Task: estimate the rev-vdW-DF2 result for CH$_{2}$CHCHC(ads) → CHCHCHC(ads) + H(ads) on TiN(100) with mixed N/Ti termination (remark: this method missed its lab check).
Answer: intrinsic activation energy of the surface step, from the adsorbed reactant 1.26 eV

Q: What does transition-state theory on r²SCAN+rVV10 give for the reaction Hf(NMe2)4 → Hf(NMe2)3* + NMe2* (Hf(NMe2)4 = tetrakis(dimethylamido)hafnium) at a full inhibitor layer of bis(dimethylamino)dimethylsilane (bound by SiMe2(NMe2)2 → SiC4H12N* + C2H6N*; 1.3 per nm²) on clean C54-TiSi$_{2}$(001) surface (1.57 nm² cell, gas at 10 Pa) (remark: not checked against measurements; a product has no bond to the surface, and might desorb; the inhibitors move aside, over an unknown barrier; the product can fall back, so it assumes a further step that takes 1 s; the slab has a lower form; with estimated vibrations)?
A: The log10 of the net rate per site in s⁻¹ at 150 °C, ignoring competing reactions is -40.3, the log10 of the net rate per site in s⁻¹ at 250 °C, ignoring competing reactions is -36.2 and the log10 of the net rate per site in s⁻¹ at 350 °C, ignoring competing reactions is -33.4.

Q: What does r²SCAN+rVV10 give for initially bare Si0.5Ge0.5(100), with buckled dimers (p(2×2)), after adsorbing 3.3 HCl per nm² (1.23 nm² cell) (remark: one random arrangement of the alloy; this method missed its lab check on level shifts)?
A: The E$_{VBM}$ − E$_{vac}$ for the upper half of the slab is -5.68 eV and the lowest unoccupied state in the upper half of the slab, referenced to the vacuum level is -4.29 eV.

Q: What does RPBE//rev-vdW-DF2 give for the (310) surface of CuAl in C2/m (outer planes as cut: Cu/Al2/Al/Cu at depths of 0.0/0.4/0.5/0.9 Å, axes: 12.1 × 4.1 × 6.9 Å) (remark: not checked against measurements)?
A: The surface energy per unit area (at mid-range chemical potentials) is 1.23 J m-2.

Task: estimate the rev-vdW-DF2 with HSE06 band edges result for W on Zr's site in Pb2ZrTiO6 in R3m (with the pure elements as reservoirs) (remark: not checked against measurements).
Answer: midgap formation energy 2.97 eV and equilibrium charge state for a mid-gap Fermi level 2 e

Task: estimate the r²SCAN+rVV10 result for a surface Cu atom (bonded to 9 Cu, and to F of the adsorbate; level with the adsorbate-free surface's top heavy atom; one of 6 alike) beside reacted SF6 (split into F3S (with no bond to the surface) and 3 × F (on Cu)) on bare Cu(111) (coverage 1.14 per nm²) (remark: other products may be lower).
Answer: d$_{min}$(Cu–Cu) 2.48 Å, largest bonded Cu–Cu distance 2.58 Å and r(Cu_surf–F_ads) 2.10 Å

Q: What does DFT-HSE06 give for Al on Si's site next to Al on Si's site in α-quartz SiO2 in P3221 (charge -1, spin 1/2, about C1 symmetry, nucleus: O with 2 Al at 1.81 to 1.82 Å, with the most spin)?
A: The isotropic part of the ¹⁷O hyperfine tensor is -45.6 MHz, the ¹⁷O dipolar hyperfine coupling T (A∥ = a$_{iso}$ + 2T) is -131 MHz, the ¹⁷O quadrupolar coupling constant C$_{Q}$ is -15.4 MHz, the asymmetry parameter η is 0.30, the local spin population from Voronoi analysis is 0.890 electrons and the s-orbital spin population in the atom's PAW sphere is 0.012 electrons.

Q: What does r²SCAN-D4//ωB97X-D3(BJ) give for dissociative electron attachment to gas-phase SiF$_{3}$(OCH$_{2}$CF$_{3}$) yielding SiF$_{2}$(OCH$_{2}$CF$_{3}$)⁻ + F (remark: not checked against measurements)?
A: The minimum energy thermochemically required for the reaction at 0 K is 4.54 eV.

Task: estimate the ωB97M-V/SMD//B3LYP-D4 result for the aqueous cleavage of the Si-Si bond of SiH2F-SiH3 (a cluster model of silicon) by F⁻ (3 further explicit waters, etchant at 1 mol/L, associative path) (remark: this method missed its lab check).
Answer: free energy of the pre-reaction complex with respect to the isolated reactants at 25 °C 24.8 kJ/mol, ΔG of the first intermediate (adduct) vs. separated reactants at 25 °C -2.3 kJ/mol, Gibbs free energy ΔG at 25 °C of the second transition state, in which the Si–Si bond breaks, referenced to infinitely separated reactants 54.3 kJ/mol, Gibbs free energy of the second intermediate (bond cleaved, new group on the central atom) relative to the separated reactants at 25 °C 46.6 kJ/mol, free-energy change for forming the third intermediate (cleaved bond, new group at the reaction centre) from the separated reactants at 25 °C 43.1 kJ/mol and Gibbs free energy change at 25 °C from the separated reactants to transition state 4 (in which 2 H transfers occur) 48.4 kJ/mol

Q: What does rev-vdW-DF2 give for SiHCl3 adsorbed on Ru(0001), with a quarter layer of O in hcp hollows (2×2) (coverage 0.99 per nm², reacted: split into SiCl2 (on O and Ru), H (on Ru) and Cl (on Ru), 1 Si-H and 1 Si-Cl bonds opened) (remark: not checked against measurements)?
A: The ΔE$_{ads}$, reactive, from the gas phase (exothermic < 0) is -2.68 eV.

Task: estimate the r²SCAN+rVV10 result for a vacuum-separated ZrO$_{2}$ (111) slab containing 5 cation layers and constructed from the monoclinic structure (space group P21/c) (with 1 × (O replaced by 2 Cl) on each face per 49 Å² cell) (remark: not checked against measurements).
Answer: average bond length in cation layer 1 from the surface with the higher vacuum level 2.158 Å, average bond length in cation layer 2 from the surface with the higher vacuum level 2.138 Å, average bond length in cation layer 3 from the surface with the higher vacuum level 2.142 Å, average bond length in cation layer 4 from the surface with the higher vacuum level 2.146 Å and average bond length in cation layer 5 from the surface with the higher vacuum level 2.173 Å

Q: What does optB88-vdW//rev-vdW-DF2 give for an adlayer of CH3C on Ni(111) (0.85 nm² cell) (remark: not checked against measurements)?
A: The E$_{form}$ per adsorbate (mean, 1.2 nm⁻², reference states CH$_{4}$(g), H$_{2}$(g)) is 1.27 eV, the E$_{form}$ per adsorbate (mean, 3.5 nm⁻², reference states CH$_{4}$(g), H$_{2}$(g)) is 1.27 eV, the E$_{form}$ per adsorbate (mean, 4.7 nm⁻², reference states CH$_{4}$(g), H$_{2}$(g)) is 1.26 eV, the E$_{form}$ per adsorbate (mean, 5.9 nm⁻², reference states CH$_{4}$(g), H$_{2}$(g)) is 1.30 eV, the E$_{form}$ per adsorbate (mean, 7.1 nm⁻², reference states CH$_{4}$(g), H$_{2}$(g)) is 1.35 eV and the E$_{form}$ per adsorbate (mean, 8.3 nm⁻², reference states CH$_{4}$(g), H$_{2}$(g)) is 1.42 eV.

Q: What does optB88-vdW//rev-vdW-DF2 give for the surface step NH$_{3}$* + F* ⟶ NH$_{2}$* + HF* on RuSi(110) with the CsCl structure and mixed Ru/Si termination (remark: the same calculation in rev-vdW-DF2 missed its lab check)?
A: The E$_{a}$ relative to separately adsorbed reactants is 1.50 eV.

Q: What does ωB97M-V//ωB97X-D3(BJ) give for gaseous MoO(NMe2) (name: (dimethylamido)oxomolybdenum) (remark: the doublet is spin-contaminated, so the true gap may differ much)?
A: The ΔE$_{elec}$ (doublet − quartet) is 0.50 eV.

Task: estimate the RPBE on rescaled r²SCAN geometries result for a free-standing 1.18 nm thick (001) film of NbAs in I41md (8 atomic layers, unlike faces with the top one Nb-terminated, with 8.3 H atoms/nm² adsorbed in an ordered layer on the top face, 300 K, current along the more conductive in-plane <100> axis) (remark: not checked against measurements; functionals differ widely on its moments).
Answer: G$_{ball}$/W (ΔE$_{F}$ = -0.2 eV) 7.27 G₀/nm, G$_{ball}$/W (ΔE$_{F}$ = -0.1 eV) 8.55 G₀/nm, G$_{ball}$/W (ΔE$_{F}$ = +0.1 eV) 5.22 G₀/nm and G$_{ball}$/W (ΔE$_{F}$ = +0.2 eV) 2.86 G₀/nm

Task: estimate the PBEsol (partly with r²SCAN force constants) + T-matrix and Boltzmann transport result for the Ge$_{\mathrm{Zn}}$ defect in ZnInGaO$_{4}$ (IGZO) in R3m (ordered model, charge +2, no free-carrier scattering, 1e20 defects/cm³, averaged over directions) (remark: the same calculation in r2SCAN missed its lab check on dopants that give free carriers; the defect's scattering is probably a little low; the real, disordered material conducts heat much less well).
Answer: κ$_{lat}$ at room temperature with the defect modeled as a pure force-constant perturbation 20.0 W m-1 K-1

Task: estimate the ωB97M-V//PBE0-D3(BJ) result for the gas-phase reaction SiH2Br2 + H2O → SiH2Br(OH) + HBr.
Answer: molar enthalpy of reaction, Δ_rH_m, at 298 K -12.2 kJ/mol, reaction free energy at 298 K and 1 bar -14 kJ/mol, reaction free energy at 500 K and 1 bar -16 kJ/mol and reaction free energy at 700 K and 1 bar -18 kJ/mol

Q: What does LAK on r²SCAN geometries give for an O atom (of a hydroxyl; neighbours Zn at 2.14 Å (which has 4 O), In at 2.16 Å (6 O), In at 2.22 Å (6 O); H at 1.005 Å; 1.0 Å from the defect) at interstitial H (charge -1; as a hydroxyl; nearest metals Zn at 2.5 Å, Ga at 2.5 Å, Zn at 2.5 Å, In at 2.6 Å and In at 2.8 Å) in amorphous InGaZnO_x (In/Ga/Zn molar ratio 3/1/1) (remark: such values missed their lab check; a learned potential made the glass; it may ionize in a larger cell; metals trap two of the electrons, and in HSE06 such forms are almost never as stable as charge +1; includes a lasting rearrangement of the glass; the sign means little, as η is near 1)?
A: The NQCC C_Q for ¹⁷O is -3.16 MHz and the electric field gradient asymmetry parameter is 0.88.

Q: What does PBE0-D3(BJ) give for the gas-phase reaction TiCl3 → TiCl2 + Cl?
A: The 298 K enthalpy of reaction is 433.9 kJ/mol and the entropy change on reaction at a temperature of 298 K and a pressure of 1 bar is 133 J/(mol K).

Q: What does DFT-r2SCAN give for the Ti$_{\mathrm{Si}}$ defect in Si (elemental silicon) (in its lowest form at each charge)?
A: The lowest principal value of the defect elastic dipole, q = -1, Fermi energy at the valence-band maximum (expansion positive) is 4.3 eV, the middle eigenvalue of the elastic dipole tensor, charge state -1, E$_{F}$ at the valence band maximum (positive for lattice expansion) is 4.3 eV and the highest principal component of the elastic dipole tensor, P$_{max}$ (charge state -1, Fermi level at the valence band maximum, positive for expansion of the host) is 7.6 eV.

Q: What does rev-vdW-DF2//r²SCAN+rVV10 give for the reaction [C6H6N]* + TiCl4 → Cl* + [C6H6N]TiCl3 at a full inhibitor layer of aniline (bound by aniline + OH* → C6H6N* + H2O; 2.7 per nm²) on amorphous TiO2 with 4.1 OH per nm² (1.46 nm² cell) (remark: not checked against measurements; one patch of a glass that a learned potential made)?
A: The reaction energy between isolated reactants and isolated products is 0.10 eV.

Q: What does r²SCAN+rVV10//rev-vdW-DF2 give for the loss of one O atom from adsorbed MoO$_{2}$Cl$_{2}$ to the Mo(111) surface, leaving MoOCl$_{2}$* and O* (remark: this method puts whole depositions too far uphill)?
A: The reaction energy E$_{rxn}$, non-interacting separate adsorbates is -0.16 eV.

Q: What does ωB97M-V//ωB97X-D3(BJ) give for gaseous WCl4 (name: tungsten tetrachloride)?
A: The energy change of the cation on relaxation from the neutral geometry is -0.27 eV and the ΔE$_{relax}$ (anion, neutral geometry → anion geometry) is -0.80 eV.

Task: estimate the BEEF-vdW on rescaled rev-vdW-DF2 geometries result for Al-terminated NiAl(100) with one Ni atom replaced by Al at a depth of 1.4 Å (remark: the same calculation in rev-vdW-DF2 missed its lab check on pure metals).
Answer: segregation energy ΔE$_{seg}$ referenced to a like site 4.3 Å beneath the surface (negative values favour this site) -0.10 eV

Q: What does r²SCAN+rVV10//rev-vdW-DF2 give for the reaction Hf(N(CH3)2)(NH)* → Hf(HN(CH3)2)N* on Hf/N-terminated HfN(100) (remark: the same calculation in rev-vdW-DF2 missed its lab check; the program warned about an electronic state)?
A: The intrinsic activation energy of the surface step, from the adsorbed reactant is 2.29 eV.

Task: estimate the PBE0-D3(BJ)//ωB97X-D3(BJ) result for the gas-phase EI fragmentation pathway TiCl(OH)$_{2}$ + e⁻ → Ti(OH)$_{2}$ + Cl⁺ + 2e⁻ (remark: not checked against measurements).
Answer: minimum energy thermochemically required for the reaction at 0 K 17.79 eV

Task: estimate the r²SCAN on r²SCAN+rVV10 geometries result for an N atom (in C8H21N2Si; bonded to H, C and Si) of reacted SiH2(NHtBu)2 (split into C8H21N2Si (on Co and Si) and H (on Co and Si)) on clean Si-Co-Si trilayer-terminated CoSi$_{2}$(111) (coverage 0.91 per nm²) (remark: other products may be lower).
Answer: Bader charge on N in the ground state -1.59 e, QTAIM charge of N in the presence of the core hole, including the hole's charge -1.40 e and Bader electron gain ΔN of the adsorbate in response to core ionization (overestimates the transferred charge) 0.55

Task: estimate the r²SCAN+rVV10 result for the reaction O-H* + Ru(acac)3 → O-Ru(acac)2* + Hacac (Ru(acac)3 = tris(acetylacetonato)ruthenium) on OH- and NH-terminated β-Si$_{3}$N$_{4}$(0001) (6.0 OH/nm², 6.0 NH/nm²) (1.50 nm² cell) (remark: the slab has a lower form).
Answer: final-state (FS) bond length of the new Ru–O bond 1.95 Å

Task: estimate the DFT-r2SCAN result for fcc Rh Σ27 (1 $\bar{4}$ 1)/($\bar{1}$1 $\bar{4}$ 5) asymmetric grain boundary (θ = 35.4°) with interstitial C (site ranked 3 of 129 from the most stable by a learned potential, 1.09 solute atoms per nm²) (remark: not checked against measurements).
Answer: impurity segregation energy from the most stable site in the rhodium bulk (negative if the impurity is bound) -0.99 eV

Task: estimate the ωB97M-V/SMD//B3LYP-D4 with 12 explicit outer waters result for the aqueous-phase equilibrium with reactants [Cu(H$_{2}$O)$_{4}$]⁺ + C$_{3}$H$_{4}$N$_{2}$ and products [Cu(C$_{3}$H$_{4}$N$_{2}$)(H$_{2}$O)$_{2}$]⁺ + 2 H$_{2}$O (ligand, in any protonation state: imidazole) (remark: this method missed its lab check; the method's mean absolute error on like measurements is 1.8 log units; a structure keeps a stray imaginary mode).
Answer: log K for binding at 25 °C 5.1 and standard Gibbs free energy of reaction at 25 °C -29.3 kJ/mol

Task: estimate the r²SCAN+rVV10 result for adsorbed HCl on a-Si$_{2}$N$_{2}$O with coverages of 1.7 nm⁻² NH$_{2}$, 3.4 nm⁻² OH and 3.4 nm⁻² NH (coverage 0.85 per nm², intact) (remark: one small patch, and a learned potential made the glass; the surface is metastable, as it has a lower form; at best metastable, as a reacted form is lower in r2SCAN+rVV10).
Answer: surface deformation energy 0.18 eV, molecular deformation energy on adsorption 0.14 eV, interaction energy of the deformed adsorbate and surface -0.91 eV, non-local van der Waals contribution to the adsorption energy -0.12 eV, zero-point energy change upon adsorption (ΔZPE) 0.05 eV and ω$_{max}$ of the adsorbate (harmonic) 1728 cm-1

Task: estimate the transition-state theory on r²SCAN+rVV10 (no better than guessing on published processes) result for the initial uptake of bis(acetylacetonato)dicarbonylruthenium after the inhibitor aniline (100 Pa; a layer with a one-molecule gap in each cell wherever it stays) on clean Ru(0001) compared with amorphous SiO$_{2}$ with an OH density of 4.1 nm⁻² (precursor at 10 Pa) (remark: this method missed its lab check on sticking probabilities; first steps on ideal surfaces, not a film's selectivity; one patch of a glass that a learned potential made; the slab has a lower form; this approach missed its lab check on selectivity; uptake on Ru(0001) may be too high; uptake on SiO2 is rough).
Answer: log10 of the uptake rate ratio of Ru(0001) to SiO$_{2}$ at 250 °C 11.9 and log10 of the uptake rate ratio of Ru(0001) to SiO$_{2}$ at 350 °C 10.4